DFT results

Formula & Space group & Method & Zn NQCC (absolute value) [MHz] & Highest NQR transition frequency for Zn [MHz] & Electric field gradient (EFG) V$_{zz}$ at indium nuclei [×10²¹ V/m²] & Quadrupole asymmetry parameter for indium & In NQCC (absolute value) [MHz] & Highest NQR transition frequency for In [MHz] \\
\hline
Ti$_{2}$Co$_{2}$Ir$_{2}$ZnIn & P$\bar{4}$m2 & r²SCAN & 0.698 & 0.210 & 0.15 & 0.00 & 2.77 & 0.462 \\